{"compound": "ZrSrPI(11-20) slab", "space_group": "R3m, No. 160", "system": "4.0 Å thick film", "method": "HSE12s", "calculated min. direct gap [eV]": 0.283}
{"compound": "La3FeC3", "space_group": "Cmcm", "method": "DFT (PBEsol)", "V/N [Å^3/atom]": 17.8}
{"compound": "RhMgRbCl6", "space_group": "P312, No. 149", "method": "DFT (r2SCAN)", "calculated band gap [eV]": 2.26}
{"compound": "Au6Cu7", "space_group": "R-3m", "method": "MACE-MPA-0 (machine-learned potential)", "minimum optical phonon frequency ω_min at the Γ point (imaginary modes negative) [cm⁻¹]": 31.75}